Computed values

monoclinic ZrO2 (space group P21/c), Co on Zr's site, charge +2, spin 5/2, about C1 symmetry, nucleus: O with 1 Co at 1.92 Å and 3 Zr at 2.21 to 2.40 Å, 1.92 Å from the atom with the most spin by r2SCAN on HSE06 geometries (remark: a lower, rearranged state exists; the ground state is unsure) → quadrupolar coupling constant χ of oxygen-17 -4.04 MHz, spin-up minus spin-down electron count in the atom's Voronoi cell 0.103 electrons
monoclinic HfO2 (space group P21/c), Tc on Hf's site, charge +2, spin 1/2, about C1 symmetry, nucleus: O with 1 Tc at 1.86 Å and 2 Hf at 2.23 to 2.27 Å, 1.86 Å from the atom with the most spin by r2SCAN on HSE06 geometries → quadrupolar coupling constant χ of oxygen-17 -4.69 MHz, spin-up minus spin-down electron count in the atom's Voronoi cell 0.055 electrons
sapphire (aluminum(III) oxide), Bi substitutional on Al, charge -1, spin 1/2, about C3 symmetry, nucleus: O with 3 Al at 1.80 to 1.91 Å, 2.6 Å from the atom with the most spin, mean of 3 alike by r2SCAN on HSE06 geometries → quadrupolar coupling constant χ of oxygen-17 2.93 MHz, spin-up minus spin-down electron count in the atom's Voronoi cell 0.060 electrons
HfZrO4 (space group Pc), Al on Hf's site next to interstitial H, polar orthorhombic phase, Hf and Zr in alternate (001) planes, charge -1, spin 1/2, about C1 symmetry, nucleus: O with 2 Hf at 2.03 to 2.16 Å and 1 Zr at 2.12 Å, 3.52 Å from the atom with the most spin by r2SCAN on HSE06 geometries (remark: this charge is never the stable one) → quadrupolar coupling constant χ of oxygen-17 1.57 MHz, spin-up minus spin-down electron count in the atom's Voronoi cell 0.045 electrons